Calculated properties

Compound; Space group; Functional; Mean density of states in a window of roughly ±0.4 eV centred on E_F [states/eV per atom]; Degree of spin polarisation around E_F [%]; Largest single-site spin moment (m_max) [μ_B]
tetragonal Co2Al3; I4/mmm, #139; DFT (LDA); 0.458; 1.94; 0.568